Within binary-encounter-Bethe (BEB) theory on G0W0 levels//ωB97X-D3(BJ), gaseous NbCl4(SMe) (name: tetrachloro(methanethiolato)niobium) (remark: not checked against measurements) is found to have an electron-impact ionisation rate coefficient for Maxwellian electrons at kT = 2 eV of 5.8e-16 m³/s, an electron-impact ionisation rate coefficient for Maxwellian electrons at kT = 3 eV of 5.2e-15 m³/s, an electron-impact ionisation rate coefficient for Maxwellian electrons at kT = 5 eV of 3.6e-14 m³/s and an electron-impact ionisation rate coefficient for Maxwellian electrons at kT = 10 eV of 1.9e-13 m³/s.
Within binary-encounter-Bethe (BEB) theory on G0W0 levels//ωB97X-D3(BJ), gaseous Ge(hmds) (name: (bis(trimethylsilyl)amido)germanium) (remark: not checked against measurements) is found to have an electron-impact ionisation rate coefficient for Maxwellian electrons at kT = 2 eV of 1.9e-15 m³/s, an electron-impact ionisation rate coefficient for Maxwellian electrons at kT = 3 eV of 1e-14 m³/s, an electron-impact ionisation rate coefficient for Maxwellian electrons at kT = 5 eV of 5.5e-14 m³/s and an electron-impact ionisation rate coefficient for Maxwellian electrons at kT = 10 eV of 2.5e-13 m³/s.
gaseous Hf(NEt2) (name: (diethylamido)hafnium) was studied in binary-encounter-Bethe (BEB) theory on Hartree-Fock orbitals with an ωB97M-V threshold (remark: not checked against measurements), where its electron-impact ionisation rate coefficient for Maxwellian electrons at kT = 2 eV equals 3.9e-15 m³/s and its electron-impact ionisation rate coefficient for Maxwellian electrons at kT = 3 eV equals 1.5e-14 m³/s.
gaseous CMe4 (name: neopentane) was studied in binary-encounter-Bethe (BEB) theory on G0W0 levels//ωB97X-D3(BJ) (remark: not checked against measurements), where its electron-impact ionisation rate coefficient for Maxwellian electrons at kT = 2 eV equals 2e-16 m³/s, its electron-impact ionisation rate coefficient for Maxwellian electrons at kT = 3 eV equals 2.1e-15 m³/s, its electron-impact ionisation rate coefficient for Maxwellian electrons at kT = 5 eV equals 1.7e-14 m³/s and its electron-impact ionisation rate coefficient for Maxwellian electrons at kT = 10 eV equals 9.7e-14 m³/s.
Within binary-encounter-Bethe (BEB) theory on Hartree-Fock orbitals with an ωB97M-V threshold, gaseous Hf(OMe)4(py) (name: tetramethoxo(pyridine)hafnium) (remark: not checked against measurements) is found to have an electron-impact ionisation rate coefficient for Maxwellian electrons at kT = 2 eV of 8.4e-16 m³/s, an electron-impact ionisation rate coefficient for Maxwellian electrons at kT = 3 eV of 6.4e-15 m³/s, an electron-impact ionisation rate coefficient for Maxwellian electrons at kT = 5 eV of 4.1e-14 m³/s and an electron-impact ionisation rate coefficient for Maxwellian electrons at kT = 10 eV of 2.2e-13 m³/s.
gaseous TiCp2Cl (name: chlorobis(cyclopentadienyl)titanium) was studied in binary-encounter-Bethe (BEB) theory on Hartree-Fock orbitals with an ωB97M-V threshold (remark: not checked against measurements), where its electron-impact ionisation rate coefficient for Maxwellian electrons at kT = 2 eV equals 1.2e-15 m³/s and its electron-impact ionisation rate coefficient for Maxwellian electrons at kT = 3 eV equals 7.6e-15 m³/s.
Within binary-encounter-Bethe (BEB) theory on G0W0 levels//ωB97X-D3(BJ), gaseous YMe2 (name: dimethylyttrium) (remark: not checked against measurements) is found to have an electron-impact ionisation rate coefficient for Maxwellian electrons at kT = 2 eV of 2.2e-15 m³/s, an electron-impact ionisation rate coefficient for Maxwellian electrons at kT = 3 eV of 9.3e-15 m³/s, an electron-impact ionisation rate coefficient for Maxwellian electrons at kT = 5 eV of 3.6e-14 m³/s and an electron-impact ionisation rate coefficient for Maxwellian electrons at kT = 10 eV of 1.3e-13 m³/s.
Within binary-encounter-Bethe (BEB) theory on G0W0 levels//ωB97X-D3(BJ), gaseous ZnH(OtBu) (name: (tert-butoxo)hydridozinc) (remark: not checked against measurements) is found to have an electron-impact ionisation rate coefficient for Maxwellian electrons at kT = 2 eV of 3.1e-16 m³/s, an electron-impact ionisation rate coefficient for Maxwellian electrons at kT = 3 eV of 2.8e-15 m³/s, an electron-impact ionisation rate coefficient for Maxwellian electrons at kT = 5 eV of 1.9e-14 m³/s and an electron-impact ionisation rate coefficient for Maxwellian electrons at kT = 10 eV of 1.1e-13 m³/s.